{"formula": "4H-silicon carbide", "case": "Se dopant on a C site (Se_{C}), 4H polytype, hexagonal (h) C site, neutral, 1e20 defects/cm³", "xc": "PBEsol (partly with r2SCAN force constants) + T-matrix and Boltzmann transport", "remark": "the same calculation in r2SCAN missed its lab check; from a small supercell, whose images affect the defect strongly", "in-plane (⊥ c) lattice thermal conductivity at room temperature [W/(m K)]": 159, "κph(300 K) along c [W/(m K)]": 144}